DFT results

Compound, Space group, System, Functional, Remark, Result, experiment
(112̄0) AlAgCo₂ surface, P6̄m2, film 8.0 angstroms in thickness, r2SCAN+rVV10, -, density of states within about 0.2 eV of the Fermi level 0.578 states/eV per atom; spin polarisation near the Fermi level -30.87 %; largest spin moment on one atom 1.879 μB, -
ScMnFe4, F-43m, "Mo substituting for Fe, 6.25% Mo", PBEsol, -, density of states within about 0.4 eV of the Fermi level 0.994 states/eV per atom; spin polarisation near the Fermi level 21.95 %; net spin moment of the cell 35.58 μB; largest spin moment on one atom 3.230 μB, -
SnHgAg₂S₂Se₂, C2, -, r2SCAN, -, lattice constant a 13.48 Å; lattice constant b 5.870 Å; lattice constant c 5.903 Å, -
HfSc₃O₆, P2₁/m, -, r2SCAN, -, density 6.187 g/cm³; mean distance to the nearest neighbour 2.106 Å; lattice constant a 8.482 Å; lattice constant b 3.120 Å; lattice constant c 8.688 Å; β of the conventional cell 107.1 °, -
Ru₂B₃, P6₃/mmc, "Ta-on-Ru substitution, substituted fraction x = 1/16", AM05, doubtful: it includes the strain energy of another functional's geometry, substitution energy 0.37 eV, -
Hf2Ta5C7, R-3m, -, MACE-MPA-0 (machine-learned potential), -, energy of formation -0.79 eV per atom, -
RuAgKCl₆, P312, "neutral Ag self-interstitial, simulation box of 27 atoms", r2SCAN, -, theoretical gap between filled and empty levels 0.000 eV, -
Al₂SiO₅, Pnnm, -, PBE0-1/3, -, theoretical widest gap near the Fermi level 8.478 eV; theoretical gap between filled and empty levels 8.478 eV, "band gap 9.2 eV (andalusite, 300 K, normal-incidence specular reflectance)"
(010) GaScY₂N₄ surface, C2/m, film 6.5 angstroms in thickness, HSE06, -, theoretical smallest direct gap 2.038 eV, -
(110) Pt₂HfMgSb₂ surface, I4̄2d, film 4.5 angstroms in thickness, HISS, -, theoretical smallest direct gap 0.566 eV, -
PbTaSeS, C2/m, -, SG4, doubtful: it includes the strain energy of another functional's geometry, energy of mixing from TaPbSe2 and TaPbS2 in the P63/mmc structure 4.717 meV/atom, -
V₇Ge, Pm3̄, "Si-on-Ge substitution, substituted fraction x = 1/4", MS-PBEl, doubtful: it includes the strain energy of another functional's geometry, substitution energy -0.14 eV, -
CeRu4Sn6, I-42m, "(001) surface, 9.7 Å film", N12, -, work function 4.29 eV, -
Mg₃BN₃, P4/mmm, "Cd-on-B substitution, substituted fraction x = 1/4", PBEsol, -, theoretical widest gap near the Fermi level 1.095 eV; theoretical gap between filled and empty levels 0.000 eV, -
HfTiNiSi2, I-4m2, "Nb substituting for Hf, 1 in 5", PBEsol, -, substitution energy 0.74 eV, -
Al₃Fe₂Si, Fd3̄m, "Cu-on-Al substitution, substituted fraction x = 1/12", r2SCAN, -, substitution energy 0.63 eV, -
TiSiC2, P-4m2, "P substituting for C, 12.5% P", HSE06, doubtful: the cell isn't fully relaxed, theoretical widest gap near the Fermi level 0.370 eV; theoretical gap between filled and empty levels 0.370 eV; net spin moment of the cell 1 μB; largest spin moment on one atom 0.158 μB, -
Au₂Ta₃, I4/mmm, -, PET-MAD-S 1.6 (machine-learned potential), without LO-TO splitting, top optical phonon 179 cm⁻¹, -
(100) Ir₂SrSi₂ surface, I4/mmm, film 4.1 angstroms in thickness, PET-OMat-S (machine-learned potential), -, surface energy 1.50 J/m², -
(112̄0) Zn₃Cd₂S₂Se₃ surface, R3m, film 4.0 angstroms in thickness, BEEF-vdW, -, ionization potential 6.15 eV, -
BaCu4P2, C2/m, "(110) surface, 3.8 Å film", HSE06, -, work function 3.87 eV, -
In₃AgSb₂Te₂, P4̄m2, -, PBEsol, -, theoretical gap between filled and empty levels 0.000 eV, -
(110) IrFe₂Zr₃ surface, P4/mmm, film 9.0 angstroms in thickness, HSE06, doubtful, work function 4.02 eV, -
Sn₂HfS₃Se₃, P3m1, "As-on-S substitution (site 2 of 3), substituted fraction x = 1/12", r2SCAN+D3(BJ), "doubtful: the moment doesn't fit the electron count, so bands are partly filled on this k-mesh", net spin moment of the cell 0.780 μB; largest spin moment on one atom 0.172 μB, -
MgZn2WN4, I-42m, -, PBEsol, -, theoretical band gap 2.26 eV, -
NiRb₄O₄, C2/m, "neutral vacancy on the Rb sublattice (4-fold site), simulation box of 36 atoms", PBEsol, -, density of states within about 0.4 eV of the Fermi level 0.641 states/eV per atom; spin polarisation near the Fermi level -89.58 %; net spin moment of the cell 9 μB; largest spin moment on one atom 0.926 μB, -
(100) Ga₂Mn₂Sc₂C surface, C2/m, film 4.3 angstroms in thickness, r2SCAN, -, density of states within about 0.2 eV of the Fermi level 0.584 states/eV per atom; spin polarisation near the Fermi level 37.39 %; largest spin moment on one atom 3.657 μB, -
Fe2PdB2, P4/mbm, -, HSE06, -, net moment 1.18 μB per atom, -
(101̄0) beta-Cr₂N surface, -, film 16.3 angstroms in thickness, PBEsol, -, surface energy 2.88 J/m², -
GaCuPd₆, P4/mmm, -, MS-PBEl, -, density of states within about 0.4 eV of the Fermi level 0.890 states/eV per atom, -
(100) SnPb₄S₅ surface, C2/m, film 12.0 angstroms in thickness, HISS+SOC, doubtful: it includes the strain energy of another functional's geometry, surface energy 0.21 J/m², -
(101) Sn₃Y₄La₂O₂ surface, I4/mmm, film 9.1 angstroms in thickness, r2SCAN+rVV10, -, surface energy 1.16 J/m², -